Calculated properties

MS2 predicts that Zr4Al2CN [P-3m1] has a D(E) averaged from about 0.2 eV below to about 0.2 eV above E_F of 0.355 states/eV per atom. optB86b-vdW gives KCu3VS4 [P-43m] a D(E) averaged from about 0.2 eV below to about 0.2 eV above E_F of 0.470 states/eV per atom, a spin polarization ratio near the Fermi energy of 99.99 % and a largest atomic spin magnetic moment of 0.928 Bohr magnetons. PBE+rVV10L gives Sn4SiGe3 [P3m1] (+1.5% biaxial strain in the (0001) plane) a D(E) averaged from about 0.2 eV below to about 0.2 eV above E_F of 0.106 states/eV per atom. rVV10 predicts that zinc silicon nitride [P-6m2] has a D(E) averaged from about 0.2 eV below to about 0.2 eV above E_F of 0.306 states/eV per atom and a mean carrier speed at the Fermi energy of 4.320 10⁵ m/s. r2SCAN+SOC predicts that Nb2PtCu [P4/mmm] has a D(E) averaged from about 0.2 eV below to about 0.2 eV above E_F of 1.009 states/eV per atom. PW91 gives 1T-platinum diselenide [P-3m1] a D(E) averaged from about 0.2 eV below to about 0.2 eV above E_F of 0.234 states/eV per atom. DFT (r2SCAN) predicts that RuIrO4 [Cmmm] (-2.4% biaxial strain in the (010) plane) has a D(E) averaged from about 0.2 eV below to about 0.2 eV above E_F of 0.416 states/eV per atom, a strain-induced change in total energy of 30.78 meV atom⁻¹ and a mean biaxial stress (tension positive) of -19.85 GPa. PW91+U predicts that Li2LaIn [Fm-3m] has a D(E) averaged from about 0.2 eV below to about 0.2 eV above E_F of 0.288 states/eV per atom and a mean carrier speed at the Fermi energy of 3.745 10⁵ m/s. DFT (r2SCAN) predicts that Mn2PdSSe2 [P3m1] has a D(E) averaged from about 0.2 eV below to about 0.2 eV above E_F of 0.226 states/eV per atom, a spin polarization ratio near the Fermi energy of 94.65 % and a largest atomic spin magnetic moment of 4.154 Bohr magnetons. DFT (PBEsol) predicts that Ni5Al3 [Cmmm] (on the lattice of Ni5Ga3) has a D(E) averaged from about 0.2 eV below to about 0.2 eV above E_F of 0.459 states/eV per atom. DFT (LDA) gives nitinol [P-6m2] (at 7.5 GPa) a D(E) averaged from about 0.2 eV below to about 0.2 eV above E_F of 1.214 states/eV per atom and a mean carrier speed at the Fermi energy of 2.557 10⁵ m/s. DFT (PBEsol) predicts that LiTiTe2 [P-3m1] has a D(E) averaged from about 0.2 eV below to about 0.2 eV above E_F of 0.602 states/eV per atom, a mean carrier speed at the Fermi energy of 3.186 10⁵ m/s, a spin polarization ratio near the Fermi energy of 12.68 %, a largest atomic spin magnetic moment of 0.284 Bohr magnetons, a ħω_p,ab of 3.404 eV and an orientationally averaged ρλ figure of merit of 19.86 10⁻¹⁶ Ω m². DFT (LDA) predicts that Sr2PbNbO6 [P4/mmm] has a D(E) averaged from about 0.2 eV below to about 0.2 eV above E_F of 0.087 states/eV per atom. DFT (PBE) gives HfZrTiN3 [P3m1] a D(E) averaged from about 0.2 eV below to about 0.2 eV above E_F of 0.357 states/eV per atom. DFT (LDA) gives InAlPSb [P3m1] (-2.4% biaxial strain in the (10-10) plane) a D(E) averaged from about 0.2 eV below to about 0.2 eV above E_F of 0.089 states/eV per atom. DFT (PBE) predicts that MoAg6 [Fm-3m] (-1.5% uniaxial strain along [111], other dimensions held) has a D(E) averaged from about 0.2 eV below to about 0.2 eV above E_F of 0.470 states/eV per atom, a spin polarization ratio near the Fermi energy of -5.15 % and a largest atomic spin magnetic moment of 3.038 Bohr magnetons. GFN1-xTB (tight binding) gives Si2CGe [P3m1] (+1.6% uniaxial strain along [11-20]) a D(E) averaged from about 0.2 eV below to about 0.2 eV above E_F of 0.060 states/eV per atom, a strain-induced change in total energy of 1.937 meV atom⁻¹ and a uniaxial stress σ (positive in tension) of 2.410 GPa. DFT (r2SCAN) predicts that LaAu [Cmcm] has a D(E) averaged from about 0.2 eV below to about 0.2 eV above E_F of 0.682 states/eV per atom and a mean carrier speed at the Fermi energy of 4.751 10⁵ m/s. DFT (PBEsol) gives a sheet of WSnS4 (remark: doubtful) a D(E) averaged from about 0.2 eV below to about 0.2 eV above E_F of 0.277 states/eV per atom. DFT (r2SCAN) predicts that Hf2Ti3N5 [C2/m] has a D(E) averaged from about 0.2 eV below to about 0.2 eV above E_F of 0.376 states/eV per atom. DFT (r2SCAN) gives PtTe [P63/mmc] a D(E) averaged from about 0.2 eV below to about 0.2 eV above E_F of 0.545 states/eV per atom and a mean carrier speed at the Fermi energy of 6.524 10⁵ m/s. DFT (r2SCAN) predicts that tetragonal tungsten monoboride (-4.5% uniaxial strain along [001], other dimensions held) has a D(E) averaged from about 0.2 eV below to about 0.2 eV above E_F of 0.272 states/eV per atom, a strain-induced change in total energy of 47.03 meV atom⁻¹ and a uniaxial stress σ (positive in tension) of -34.20 GPa. DFT (PBEsol) predicts that L12 MgAg3 (+1% biaxial strain in the (001) plane) has a D(E) averaged from about 0.2 eV below to about 0.2 eV above E_F of 0.287 states/eV per atom, a mean carrier speed at the Fermi energy of 12.37 10⁵ m/s, a strain-induced change in total energy of 1.379 meV atom⁻¹ and a mean biaxial stress (tension positive) of 1.099 GPa. PW91 gives tantalum dioxide [I41/amd] (at 6 GPa) a D(E) averaged from about 0.2 eV below to about 0.2 eV above E_F of 0.210 states/eV per atom. DFT (LDA) predicts that ZnAl2GeO6 [P-6m2] (at 4.5 GPa) has a D(E) averaged from about 0.2 eV below to about 0.2 eV above E_F of 0.080 states/eV per atom. DFT (LDA) gives TaVF [Cm] (+3% biaxial strain in the (001) plane, other dimensions held) a D(E) averaged from about 0.2 eV below to about 0.2 eV above E_F of 0.664 states/eV per atom, a mean carrier speed at the Fermi energy of 3.185 10⁵ m/s and a mean biaxial stress (tension positive) of 9.023 GPa. DFT (PBE) gives a two-dimensional crystal of HfTiSe2Te2 a D(E) averaged from about 0.2 eV below to about 0.2 eV above E_F of 0.306 states/eV per atom. optB88-vdW gives WMo [R-3m] a D(E) averaged from about 0.2 eV below to about 0.2 eV above E_F of 0.786 states/eV per atom and a mean carrier speed at the Fermi energy of 6.952 10⁵ m/s. optB86b-vdW gives LuGe2 [Cmmm] (+2% biaxial strain in the (100) plane, other dimensions held) a D(E) averaged from about 0.2 eV below to about 0.2 eV above E_F of 0.410 states/eV per atom. vdW-DF-cx predicts that BiSbGa2Te6 [Pm] has a D(E) averaged from about 0.2 eV below to about 0.2 eV above E_F of 0.356 states/eV per atom. DFT (PBEsol) gives a two-dimensional crystal of FeTaSe4 (+3.6% uniaxial strain along a shortest lattice vector) a D(E) averaged from about 0.2 eV below to about 0.2 eV above E_F of 0.303 states/eV per atom. LAK predicts that VAl [P-6m2] (on the lattice of TiAl) has a D(E) averaged from about 0.2 eV below to about 0.2 eV above E_F of 0.714 states/eV per atom and a mean carrier speed at the Fermi energy of 3.282 10⁵ m/s.